Computed values

compound  symmetry  case  functional  remark  average distance from each atom to its closest neighbor [angstrom]  vertical distance between the film's topmost and bottommost nuclei [angstrom]  minimum nearest-neighbour distance [angstrom]
cubic boron nitride (BN)  F-43m  (110) facet, d_slab = 8.9 Å  PBEsol  -  1.520  7.645  1.454
WMoN  I41md  (110) surface, 6.0 Å film  PBEsol  -  1.995  4.872  1.913
(010) orthorhombic Si2P2O surface  Cmc2_1  d_slab = 6.4 Å  PBE  -  1.901  2.899  1.670
(11-20) rhombohedral MgPbCSe surface  R3m  d_slab = 5.9 Å  PBEsol  doubtful: the cells may differ in a second way, such as a distortion that only some of them made, so their differences needn't come from the stated change  2.165  5.592  1.273
(11-20) rhombohedral CuTiO2 surface  R-3m  d_slab = 4.4 Å  PBEsol  -  1.874  2.849  1.791
(110) orthorhombic ordered Hf0.5Ti0.5GeSi surface  F222  d_slab = 6.5 Å  PBEsol  -  2.504  6.089  2.424
(100) monoclinic RuCuAl4 surface  P2_1/m  d_slab = 8.2 Å  PBEsol  -  2.454  6.334  2.414
(11-20) rhombohedral Zr2Rh2BiSb surface  R3m  d_slab = 4.5 Å  PBE  -  2.568  2.958  2.455